Computed values

compound  space group  experimental value  method  remark  result
IrCo  Pnma  -  DFT (r2SCAN)  -  nearest neighbours (Co–Co) 2.59 Å; nearest neighbours (Co–Ir) 2.59 Å
Cm6TeO12  R-3  -  DFT (r2SCAN)  -  electron mass (in the ab plane) 0.59 m_e; electron mass (along c) 0.62 m_e
MoV2BaO8  C2/m  -  hybrid DFT (HSE06)  -  calculated band gap 1.45 eV
SnGaInY  Pmmm  -  DFT (r2SCAN)  -  mean Bader charge (Y) 1.52 e; mean Bader charge (In) -0.29 e; mean Bader charge (Ga) -0.56 e; mean Bader charge (Sn) -0.67 e
TcRb2CsCl8  P2/m  -  r²SCAN+rVV10  -  nearest neighbours (Tc–Cl) 2.36 Å; nearest neighbours (Cl–Cl) 2.66 Å; nearest neighbours (Rb–Cl) 3.17 Å; nearest neighbours (Cs–Cl) 3.68 Å
Hf3Co2Zn  P4/mmm  -  DFT (r2SCAN)  -  sizes of spin moments (with spin-orbit coupling, Co) 1.49 μB
MgZnTe2  I-42d  -  r²SCAN + spin-orbit coupling  -  valence split off energy 0.84 eV; valence spin splitting 0.00 meV; conduction spin splitting 0.00 meV
zinc-blende magnesium selenide  F-43m  band gap 4.05 eV (zinc blende, 300 K)  hybrid DFT (HSE06)  -  calculated least direct gap 3.67 eV; calculated band gap with spin-orbit coupling 3.53 eV; calculated least direct gap with spin-orbit coupling 3.53 eV
ZnCo3Sc4  P4/mmm  -  DFT (r2SCAN)  metallic, and in good metals electrons carry most of the heat  bulk over shear modulus 1.53; longitudinal sound speed 5.67 km/s; transverse sound speed 3.35 km/s; mean sound speed 3.72 km/s; Debye temperature 436 K; minimum lattice thermal conductivity 1.1 W/(m K)
BiNaRbCs  P-3m1  -  hybrid DFT (HSE06)  -  calculated least direct gap 0.50 eV; calculated band gap with spin-orbit coupling 0.00 eV
VMg2BiO6  Cmcm  -  DFT (r2SCAN)  -  electron density of states mass 3.3 m_e; effective density of conduction states at 300 K 1.5e+20 per cm³; distance to the next conduction band 0.22 eV; hole mass 2.7 m_e; hole density of states mass 4.5 m_e; effective density of valence states at 300 K 2.4e+20 per cm³
V2Rb3Cl9  P6_3/mmc  -  r²SCAN+U+rVV10  -  mean spins with what they induce (V) 2 μB